Li2PbF6 (P321) | PET-MAD-S 1.6 (machine-learned potential) | single-crystal elastic constant C44: 19.58 GPa | polycrystalline Poisson's ratio ν (Hill average): 0.297 | polycrystalline P-wave velocity: 3.644 km/s | polycrystalline transverse sound velocity: 1.958 km/s | θ_D^el: 285.5 K